Computed values

| Compound | Symmetry | System | Method | Remark | Result |
|---|---|---|---|---|---|
| orthorhombic ZnCu$_{2}$Ag$_{12}$ | Immm | - | r2SCAN+rVV10 | doubtful: it includes the strain energy of another functional's geometry | formation energy 0.0 eV/atom |
| tetragonal Rh$_{2}$WO$_{6}$(001) | P4$_{2}$/mnm | 9.0 Å film | r2SCAN | - | mean distance to the nearest neighbour 1.912 Å; distance between the film's outermost nuclei 7.368 Å; shortest distance between two atoms 1.807 Å |
| cubic Ca$_{3}$Ni$_{4}$Si$_{4}$ | I-43m | neutral Ni-on-Si antisite, 33-atom cell | r2SCAN | - | mean outward shift of the defect site's first shell of neighbours 0.133 Å; largest shift of a host atom 0.197 Å |
| tetragonal SrLa$_{3}$Zn$_{2}$(101) | P4/mmm | 10.9 Å film | HSE06 | - | work function 3.0 eV |
| monoclinic K$_{2}$PbZrSe$_{4}$ | P2/m | As-on-Se substitution (6-fold site), 1 in 16 | HSE06 | doubtful: it includes the strain energy of another functional's geometry | substitution energy 2.1 eV |
| cubic FeSi$_{2}$(110) | Fm-3m | 5.7 Å film | r2SCAN | - | mean distance to the nearest neighbour 2.273 Å; distance between the film's outermost nuclei 3.884 Å; shortest distance between two atoms 2.249 Å |
| tetragonal TaRuRhGa(100) | I-4m2 | 10.3 Å film | HSE06 | doubtful: it includes the strain energy of another functional's geometry | surface energy 2.7 J/m2 |
| anticotunnite Mg$_{2}$Si | - | Cu-on-Mg substitution (12-fold site), 1 in 16 | r2SCAN | - | density of states within about 0.4 eV of the Fermi level 0.216 states/eV per atom |
| L10 TiAl | - | - | WC | - | density of states within about 0.4 eV of the Fermi level 0.919 states/eV per atom |
| monoclinic Cd$_{5}$Zn$_{3}$S$_{7}$Te | Cm | neutral vacant S site (site 5 of 5), 32-atom cell, from the pure elements | MACE-MPA-0+D3(BJ) (machine-learned potential) | - | formation energy 2.9 eV |
| monoclinic Sn$_{4}$GeS$_{5}$Se$_{5}$ | Cm | - | r2SCAN+D3(BJ) | - | computed smallest direct gap 0.951 eV |
| monoclinic Ti$_{2}$V$_{2}$C$_{3}$ | C2/m | - | PBEsol+DMFT | - | largest lasting moment of a d shell in the paramagnet 0.137 μB; largest instantaneous moment of a d shell 1.740 μB; mass enhancement of the quasiparticles 1.162 |
| tetragonal Ti$_{5}$Ru$_{4}$Al | P4/mmm | neutral H interstitial, 40-atom cell | PBEsol | - | density of states within about 0.4 eV of the Fermi level 0.518 states/eV per atom |
| monoclinic V$_{4}$CrMo$_{4}$ | C2/m | - | SevenNet-l3i5 (machine-learned potential) | - | shear modulus (Hill average) 46.25 GPa; Young's modulus (Hill average) 129.9 GPa; highest zone-centre vibration of the computed cell 257.8 cm⁻¹; energy of mixing from V4Mo5 and V4Cr5 in the C2/m structure 5.892 meV/atom; Poisson's ratio (Hill average) 0.404; longitudinal speed of sound in a polycrystal 5.886 km/s |
| triclinic ScSe$_{2}$ | P-1 | 2D form, 1 layer | r2SCAN+D3(BJ) | - | electron affinity 4.4 eV |
| orthorhombic CsAlSe$_{2}$(110) | Ama2 | 11.0 Å film | r2SCAN | doubtful: the cells may differ in a second way, such as a distortion that only some of them made, so their differences needn't come from the stated change | ionization potential 5.3 eV |
| orthorhombic ZnIn$_{2}$Se$_{2}$S$_{2}$ | Cmm2 | - | DD-RSH-CAM | - | computed band gap 2.2 eV |
| orthorhombic CoNi$_{3}$Cu$_{2}$(100) | Pmn2$_{1}$ | 4.9 Å film | r2SCAN | - | magnetic moment 0.7 μB/atom |
| monoclinic CoNi$_{3}$Cu$_{10}$ | C2 | - | PBEsol | - | density of states within about 0.4 eV of the Fermi level 0.772 states/eV per atom; spin polarisation near the Fermi level -27.87 %; largest spin moment on one atom 1.473 μB; energy of mixing from Co2Cu5 and Ni2Cu5 in the Immm structure 6.907 meV/atom |
| tetragonal AgZn$_{2}$GaS$_{4}$ | I-42m | - | HSE06 | - | computed band gap 2.7 eV |
| monoclinic Sn$_{2}$S$_{3}$Se | C2/m | 2D form, 1 layer | r2SCAN | - | computed smallest direct gap 1.550 eV |
| orthorhombic ScInZnSe$_{3}$ | Cmcm | neutral vacant In site, 36-atom cell, from the pure elements | PET-MAD-S 1.6 (machine-learned potential) | - | formation energy 0.5 eV |
| monoclinic Sc$_{4}$SbS$_{2}$ | P2$_{1}$/m | neutral vacant Sc site (4-fold site), 28-atom cell, from the pure elements | r2SCAN | - | formation energy 1.6 eV |
| triclinic Ti$_{13}$Ni$_{2}$ | P-1 | - | HSE06 | - | density of states within about 0.4 eV of the Fermi level 0.736 states/eV per atom |